First-principles data

formula	symmetry	system	measured	theory	result
D024 TiPt₃	-	Cd_Pt defect (site 1 of 2), substitution level 1/24	-	r2SCAN	lattice constant a 5.559 Å; lattice constant c 9.097 Å; mean distance from the doped site to its 12 nearest neighbours 2.805 Å; change in volume per atom 0.806 %
ScRhCuAl	F-43m	Pd substituting for Rh, 1 in 8	-	r2SCAN	lattice constant a 6.204 Å; mean distance from the doped site to its 8 nearest neighbours 2.709 Å; change in volume per atom 0.440 %
ordered Hf₀.₂₅Ti₀.₇₅O₂	Cm	Ta_Ti defect (site 2 of 3), substitution level 1/9	-	r2SCAN	lattice constant a 10.56 Å; lattice constant b 3.863 Å; lattice constant c 7.698 Å; mean distance from the doped site to its 6 nearest neighbours 1.988 Å; change in volume per atom 1.098 %
Ti₅GaSb₂	I4/mcm	-	a = 10.642, c = 5.327 Å (tetragonal)	r2SCAN	lattice constant a 10.43 Å; lattice constant c 5.183 Å
BaCaZnSb2	Cmc21	-	-	r2SCAN	lattice constant a 4.657 Å; lattice constant b 18.35 Å; lattice constant c 7.414 Å
Rh₃NiAl₄	P4/mmm	Cu_Rh defect (14-fold site), substitution level 1/12	-	r2SCAN	lattice constant a 2.951 Å; lattice constant c 11.81 Å; mean distance from the doped site to its 14 nearest neighbours 2.737 Å; change in volume per atom -0.069 %
Gd₄RhIn	F4̄3m	Ga_In defect, substitution level 1/4	-	PBEsol	lattice constant a 13.50 Å; mean distance from the doped site to its 12 nearest neighbours 3.269 Å; change in volume per atom -1.236 %
Ti2GaC MAX phase	P63/mmc	Br substituting for C, 1 in 8	-	r2SCAN	lattice constant a 3.119 Å; lattice constant c 13.38 Å; mean distance from the doped site to its 6 nearest neighbours 2.365 Å; change in volume per atom 3.477 %
HfPt₆Ga	P4/mmm	-	-	r2SCAN	lattice constant a 3.971 Å; lattice constant c 7.876 Å; density 18.97 g/cm³; mean distance to the nearest neighbour 2.788 Å; mean distance from Ga to its 12 nearest neighbours 2.790 Å
Cu₂GeSeTe₂	Cmc2₁	-	-	r2SCAN	lattice constant a 12.44 Å; lattice constant b 7.091 Å; lattice constant c 6.809 Å
Cs2MgSi	Cmcm	-	-	HSE06	lattice constant a 11.76 Å; lattice constant b 8.613 Å; lattice constant c 6.711 Å; density 3.109 g/cm³; mean distance to the nearest neighbour 3.261 Å; mean distance from Si to its 2 nearest neighbours 2.582 Å
stannite Cu₂ZnGeTe₄	-	Mg_Zn defect, substitution level 1/4	-	r2SCAN	lattice constant a 6.065 Å; lattice constant c 11.96 Å; mean distance from the doped site to its 4 nearest neighbours 2.777 Å; change in volume per atom 1.076 %
TaRh₂Al	P4/mmm	-	-	r2SCAN	lattice constant a 2.885 Å; lattice constant c 6.920 Å; density 11.93 g/cm³; mean distance to the nearest neighbour 2.624 Å; shortest distance between two atoms 2.571 Å
Si₂C	I4̄m2	As_Si defect (next to 4 C), substitution level 1/20	-	r2SCAN	lattice constant a 3.318 Å; lattice constant c 14.38 Å; mean distance from the doped site to its 4 nearest neighbours 2.015 Å; change in volume per atom 1.209 %
InSbTe₂	-	As_Te defect (5-fold site) in a sheet, substitution level 1/16	-	PBEsol	lattice constant a 4.383 Å; lattice constant b 4.409 Å; height between the outermost atoms 9.275 Å; mean distance from the doped site to its 5 nearest neighbours 2.866 Å; change in area per atom -1.251 %
Fe₃Al₂Si₃	P1̄	C_Si defect (7-fold site), C doping level: 16.7%	-	HSE06	lattice constant a 4.451 Å; lattice constant b 6.259 Å; lattice constant c 7.268 Å; mean distance from the doped site to its 7 nearest neighbours 2.255 Å; change in volume per atom -3.370 %
NbMo5	C2/m	W substituting for Nb, 1 in 6	-	r2SCAN	lattice constant a 9.498 Å; lattice constant b 4.488 Å; lattice constant c 5.484 Å; mean distance from the doped site to its 8 nearest neighbours 2.735 Å; change in volume per atom -0.302 %
Ti₂CoPdGe₂	Amm2	-	-	r2SCAN	lattice constant a 7.440 Å; lattice constant b 11.07 Å; lattice constant c 6.416 Å
delafossite CuGaO2	R-3m	Te substituting for Cu, 25% Te	-	r2SCAN	lattice constant a 2.965 Å; lattice constant c 18.06 Å; mean distance from the doped site to its 2 nearest neighbours 2.099 Å; change in volume per atom 4.383 %
TlInTiF₆	Cm	-	-	HSE06	lattice constant a 9.891 Å; lattice constant b 6.411 Å; lattice constant c 5.104 Å
Al₂Ti₂GeO₉	C2/m	P_O defect (site 3 of 7), substitution level 1/18	-	r2SCAN	lattice constant a 15.10 Å; lattice constant b 5.583 Å; lattice constant c 7.803 Å; mean distance from the doped site to its 2 nearest neighbours 2.320 Å; change in volume per atom 9.004 %
L12 Pt3Sn	Pm-3m	Lu substituting for Sn, 1 in 8	-	r2SCAN	lattice constant a 4.028 Å; mean distance from the doped site to its 12 nearest neighbours 2.854 Å; change in volume per atom 0.241 %
MgSn₂O₅	Cmc2₁	Cl_O defect (site 5 of 5), Cl doping level: 10%	-	r2SCAN	lattice constant a 3.924 Å; lattice constant b 10.54 Å; lattice constant c 11.20 Å; mean distance from the doped site to its 3 nearest neighbours 2.643 Å; change in volume per atom 11.12 %
CaPtGe	P2₁/c	Al_Ge defect, Al doping level: 25%	-	r2SCAN	lattice constant a 6.034 Å; lattice constant b 5.929 Å; lattice constant c 7.882 Å; mean distance from the doped site to its 3 nearest neighbours 2.449 Å; change in volume per atom 0.264 %